{"formula": "W₃Mo", "sg": "Pmm2", "xc": "r2SCAN meta-GGA", "cell volume per atom [Å3/atom]": 16.1}
{"formula": "AlB₂N₃", "sg": "Cm", "case": "under an applied pressure of 2.5 GPa", "xc": "DFT-LDA", "calculated lowest direct band-gap energy E_dir [eV]": 3.221}
{"formula": "CaBi₂O₆", "sg": "P-31m", "case": "(0001) in-plane biaxial strain of +1%, no out-of-plane cell relaxation", "xc": "HSE06 hybrid DFT", "calculated band gap [eV]": 2.63}
{"formula": "In4Al2AsPSb4", "sg": "C2", "case": "at 3 GPa", "xc": "HSE06 hybrid DFT", "cell volume per atom [Å3/atom]": 28.7}
{"formula": "InAlCl6", "sg": "C2", "xc": "HSE06+D3", "calculated lowest direct band-gap energy E_dir [eV]": 5.417}
{"formula": "Li2SiSe3", "sg": "Cc", "xc": "r2SCAN meta-GGA", "remark": "without LO-TO splitting", "highest-frequency Γ mode without LO–TO splitting [1/cm]": 480}
{"formula": "CoFeO3", "sg": "R3c", "xc": "r2SCAN meta-GGA", "remark": "doubtful", "min. optical phonon freq. at Γ (imag. as negative) [1/cm]": -465.4}
{"formula": "Cd₂Hg₃Te₅", "sg": "R3m", "case": "biaxial ε∥ = -1%, (0001) plane", "xc": "N12", "calculated band gap [eV]": 0.00}
{"formula": "Mg₃Zn₃S₄Se₂", "sg": "P4mm", "xc": "DFT (PBEsol)", "cell volume per atom [Å3/atom]": 17.6}
{"formula": "Ni₅PdB₆", "sg": "Cm", "xc": "DFT-LDA", "remark": "doubtful: it includes the strain energy of another functional's geometry", "formation enthalpy [eV per atom]": -0.08}
{"formula": "Sr₃CaO₄", "sg": "Pm-3m", "case": "ε_[001] = +1%, uniaxial", "xc": "HSE06 hybrid DFT", "theoretical density [g cm⁻³]": 4.604, "avg. NN distance rNN [Å]": 2.538, "shortest center-to-vertex distance in the Ca coordination polyhedron [Å]": 2.538, "distance from Ca to its farthest first-shell neighbor [Å]": 2.569, "strain averaged over the two transverse directions [%]": -0.226}
{"formula": "Ti₈ZnCd", "sg": "Cmmm", "xc": "LDA (VWN)", "calculated band gap [eV]": 0.00}